hexagonal LiIO3 was studied in at 1064 nm, r2SCAN carried to HSE06's gap by Miller's rule, where its maximum SHG coefficient d for parallel pump and harmonic polarizations at 1064 nm equals 7.58 pm/V, its Kurtz–Perry effective NLO coefficient dKP at a fundamental wavelength of 1064 nm equals 6.30 pm/V, its squared phase-matched non-linear coefficient over refractive index cubed at 1064 nm equals 1.633 pm²/V² and its effective nonlinear optical coefficient at 1064 nm maximized over phase-matching directions equals 3.17 pm/V.

Within at 1064 nm, r2SCAN carried to HSE06's gap by Miller's rule, La3BiO4Br4 (No. 25) is found to have a maximum SHG coefficient d for parallel pump and harmonic polarizations at 1064 nm of 2.89 pm/V, a Kurtz–Perry effective NLO coefficient dKP at a fundamental wavelength of 1064 nm of 2.39 pm/V, a squared phase-matched non-linear coefficient over refractive index cubed at 1064 nm of 0.428 pm²/V² and an effective nonlinear optical coefficient at 1064 nm maximized over phase-matching directions of 2.06 pm/V.